Ti_i in Si-rich a-SiN:H with 13 at.% H, for q = +1, averaged over cells with only the lowest-energy site of each counted
functional: r²SCAN
remark: this method missed its lab check; the glass is a bond-switching model
shortest interatomic distance from Ti: 1.85 angstrom

hexagonal aluminum nitride (AlN) in P6<sub>3</sub>mc, Al-site Ti at a full basal ⟨a⟩ screw dislocation, Burgers vector 1/3⟨11-20⟩, line along ⟨11-20⟩, core structure: shuffle set, in the middle of a six-membered ring, one defect per 12.4 Å of line
functional: r²SCAN
d<sub>NN</sub>(Ti) at the dislocation core, q = +1: 1.85 angstrom
Löwdin charge on Ti at the dislocation core in charge state +1: 1.31 e
lowest-energy site to core center distance (q = +1): 1.8 angstrom
ΔV/V (Voronoi) of its most favorable site in the clean core (q = +1): 2.7 %

Ti atom dissolved interstitially in amorphous HfSiO<sub>4</sub>, for q = 0, averaged over cells with only the lowest-energy site of each counted
functional: r²SCAN
remark: this method missed its lab check; a learned potential made the glass
shortest interatomic distance from Ti: 2.16 angstrom

cubic silicon carbide (SiC) in F-43m, Ti_Si substitutional defect at a 90° Shockley partial with Si core, Burgers vector 1/6⟨112⟩, line along ⟨110⟩, glide plane (111), core structure: glide set, with the double-period reconstruction, one defect per 12.3 Å of line
functional: r²SCAN
d<sub>NN</sub>(Ti) at the dislocation core, q = 0: 2.02 angstrom
Löwdin charge on Ti at the dislocation core in charge state 0: 1.19 e
lowest-energy site to core center distance (q = 0): 1.9 angstrom
ΔV/V (Voronoi) of its most favorable site in the clean core (q = 0): 9.2 %